DFT results

| Compound | Space group | System | Functional | Result |
|---|---|---|---|---|
| Mg3Zr | P4/mmm | neutral Mg-on-Zr antisite, 32-atom cell, Zr-rich | PET-MAD-S 1.6 (machine-learned potential) | ΔE<sub>f</sub> 0.16 eV |
| tetragonal Sc<sub>5</sub>Al<sub>3</sub> | P4/mmm, tetragonal | - | PBEsol | N(E) within ~0.2 eV of E<sub>F</sub> 0.826 states/eV per atom; G<sub>H</sub> 47.01 GPa; isotropic Young's modulus in the Voigt–Reuss–Hill (VRH) scheme 116.3 GPa; C<sub>11</sub> 125.0 GPa; C<sub>12</sub> 29.15 GPa; C<sub>13</sub> 64.93 GPa |